At the r2SCAN+rVV10 level, amorphous As38S62 (remark: a learned potential made the glass) shows a mean Born charge (As) of 1.94 e and a mean Born charge (S) of -1.19 e.